{"compound": "Cl at the Σ13 (510)[001] symmetric tilt grain boundary in bcc Mo", "system": "1.32 solute atoms per nm²", "method": "GGA-PBEsol", "remark": "the same calculation in r2SCAN missed its lab check", "impurity segregation energy at its preferred segregation site, relative to its preferred site in bulk molybdenum (negative if bound) [eV]": -2.24}